r²SCAN+rVV10 run on trigonal RbKPaCl₆ in P3̄1c, trigonal finished: energy separation to the next valence band of the same spin = 0.00 eV
r²SCAN+U run on monoclinic MgV₂O₄ in Cm, monoclinic finished: energy separation to the next valence band of the same spin = 0.15 eV
r2SCAN meta-GGA run on monoclinic LiTlIrF₆ in C2/c, monoclinic finished: energy separation to the next valence band of the same spin = 0.01 eV
r²SCAN+rVV10 run on K2LaCeS4 in P2/m finished: energy separation to the next valence band of the same spin = 2.02 eV, energy offset to the valence-band maximum of the other spin channel = 2.05 eV